Calculated properties

Crystal & Space group & Functional & Result \\
\hline
tetragonal TiNbPdAl & P4mm & r²SCAN & Ti 3d partial density of states at the Fermi level per eV per Ti atom 0.73; Nb 4d partial density of states at the Fermi level per eV per Nb atom 0.42; Pd 4d partial density of states at the Fermi level per eV per Pd atom 0.13; Al 3p partial density of states at the Fermi level per eV per Al atom 0.18 \\
orthorhombic CaRh$_{2}$In$_{3}$ & Cmcm & r²SCAN & Ca 3d partial density of states at the Fermi level per eV per Ca atom 0.42; Rh 4d partial density of states at the Fermi level per eV per Rh atom 0.49; In 5s partial density of states at the Fermi level per eV per In atom 0.048; In 5p partial density of states at the Fermi level per eV per In atom 0.40 \\
orthorhombic VPd$_{2}$Au & Cmcm & r²SCAN & V 3d partial density of states at the Fermi level per eV per V atom 1.65; Pd 4d partial density of states at the Fermi level per eV per Pd atom 0.32; Au 5d partial density of states at the Fermi level per eV per Au atom 0.13 \\
rhombohedral YHfZr$_{2}$N$_{4}$ & R3m & r²SCAN & Y 4d partial density of states at the Fermi level per eV per Y atom 0.29; Hf 5d partial density of states at the Fermi level per eV per Hf atom 0.39; Zr 4d partial density of states at the Fermi level per eV per Zr atom 0.58; N 2p partial density of states at the Fermi level per eV per N atom 0.092 \\